* TlSe-type In0.5Ga0.5Se, at 1 GPa: HISS+SOC volume 25.1 Å³/atom
* CeAg3Sb2 (P-3m1, #164): HSE06 (remark: doubtful: it includes the strain energy of another functional's geometry) energy of formation -0.63 eV/atom
* HgN3 (P21/c): r2SCAN+D3(BJ) computed band gap 2.44 eV
* Co2Ga2Se5 (P-3m1): PBEsol+DMFT largest lasting moment of a d shell in the paramagnet 0.931 μB, largest instantaneous moment of a d shell 1.587 μB, mass enhancement of the quasiparticles 3.398
* Au2AgSb (P4/mmm, #123): BLYP elastic constant C44 2.52 GPa
* CrPt5 (Cmmm): PBEsol+DMFT computed band gap 0.00 eV
* KCeRu2O6 (P4/mmm, #123): PBEsol (remark: doubtful) net moment 0.14 μB/atom
* Mg3PdGa3Sn2 (P-62m, #189): PBEsol computed band gap 0.00 eV
* BAl2P2As (P3m1): HSE06 computed band gap 1.72 eV
* ScTaS4 (P2/m, #10): LDA (remark: doubtful: it includes the strain energy of another functional's geometry) energy of formation -1.44 eV/atom
* ZrW2TaC4 (C2/m): r2SCAN (remark: doubtful: the cell's symmetry or starting geometry may have kept it from a lower structure) energy of formation -0.39 eV/atom
* ErFeC2 (Amm2, #38): r2SCAN net moment 1.17 μB/atom
* PbHg3S4 (P-43m): LDA energy of formation -0.35 eV/atom
* Cd3Zn3S2Se4 (Pm, #6): r2SCAN volume 24.5 Å³/atom
* YUBi2 (P4/mmm): LDA (VWN) density of states within about 0.2 eV of the Fermi level 2.614 states/eV per atom, mean Fermi velocity 0.826 10⁵ m/s, spin polarisation near the Fermi level 90.01 %, largest spin moment on one atom 2.340 μB
* Ge3Sn4C3 (R3m, #160): PBEsol volume 18.9 Å³/atom